First-principles data

r2SCAN gives a Zn atom (bonded to 4 O; 3.43 Å from the defect) at an O vacancy holding one H (charge -1; as H on metal; the missing O was bonded to 3 In and 1 Zn; nearest metals In at 1.7 Å, Zn at 2.0 Å, Zn at 2.2 Å, Zn at 2.7 Å and Zn at 3.0 Å) in In-Zn-O in the amorphous phase (In:Zn at. ratio 1:3) (remark: not checked against measurements; a learned potential made the glass; it may ionize in a larger cell; metals trap two of the electrons, and in HSE06 such forms are almost never as stable as charge +1; without the cell's charged background, about 0.2 eV higher per unit of positive charge; with the core hole its sign may differ) an initial-state Zn 1s binding-energy shift (relative to its element's mean in the defect-free film) of -0.40 eV and an initial-state Zn 1s binding-energy shift (relative to the same atom without the defect) of -0.16 eV.